Calculated properties

At the RPBE//rev-vdW-DF2 level, SiH4* → SiH3* + H* on Mo(321) precovered with 10.8 F/nm² (surface cell area 1.11 nm²) (remark: not checked against measurements; the layer rearranges into a higher form than its reference, and a lower one may exist; an adsorbed state may be short-lived; it may split as it lands) shows a reaction energy at infinite separation of the adsorbed species of -0.24 eV. According to rev-vdW-DF2 on r2SCAN+rVV10 geometries, the reaction Al-N + HCl → Al-Cl + H-N of one molecule with one Al-N bond in amorphous Al3O3N (mean over 3 typical bonds) (remark: the same calculation in r2SCAN+rVV10 missed its lab check on reaction energies; a learned potential made the glass; the search is unsure in glasses with a metal; many such bonds gave no path; at some sites the attacked bond doesn't fully break; at some sites it includes a lasting rearrangement of the glass) has a net reaction energy E_rxn (reference: molecule in vacuum and empty glass matrix, negative values favorable) of 2.32 eV. According to r2SCAN+rVV10//rev-vdW-DF2, the CH3OH* → CH3O* + H* step on the (0001) facet of Ru precovered with 1.3 DMBD per nm² (1.59 nm² cell, dmbd: 2,3-dimethylbutadiene) (remark: not checked against measurements) has a reaction energy at infinite separation of the adsorbed species of -0.71 eV. At the rev-vdW-DF2 on r2SCAN+rVV10 geometries level, the reaction Zn-O + HCl → Zn-Cl + H-O of one molecule with one Zn-O bond in Zn2SiO4 (amorphous) (site: one bond selected for low TS energy, length: 3.36 Å, attacked Zn neighbours: 3 O, leaving O neighbours: 1 Si + 2 Zn, angles to the bond at O: 64°, 113°, 139°) (remark: the same calculation in r2SCAN+rVV10 missed its lab check on reaction energies; a learned potential made the glass; other bonds change too; the search is unsure in glasses with a metal; the molecule falls apart with no barrier; the attacked bond doesn't fully break; counted from a lower form of the glass) shows a net reaction energy E_rxn (reference: molecule in vacuum and empty glass matrix, negative values favorable) of -1.70 eV.